First-principles data

At the PBEsol level, orthorhombic CuPd5 (space group Cmmm, No. 65) (biaxial ε_∥ = +0.75%, (001) plane) shows a volume of 14 Å³ per atom.

At the PBEsol level, monoclinic PdFeZr4P2 (space group Pm, No. 6) shows a volume of 17 Å³ per atom.

According to PET-OMat-S (machine-learned potential), trigonal Sn2CuNi8Au (space group P3m1, No. 156) has a volume of 13 Å³ per atom.

At the HSE06 level, orthorhombic SnHf2O (space group Fdd2, No. 43) (P = 8 GPa) shows a volume of 17 Å³ per atom.

According to PBEsol, monoclinic In2Ru8NbSc5 (space group P2/m, No. 10) has a volume of 16 Å³ per atom.

According to EAM (force field), CoAl2 (space group I4/mmm) (remark: doubtful: it relaxed to a cell whose proportions differ from the given one's by over 8%) has a volume of 15 Å³ per atom.

At the SevenNet-l3i5 (machine-learned potential) level, orthorhombic GaAl5Rh2Y6Ge4 (space group Amm2, No. 38) shows a volume of 20 Å³ per atom.

According to PET-OMat-S (machine-learned potential), monoclinic In6PBi2Sb3 (space group Cm, No. 8) has a volume of 36 Å³ per atom.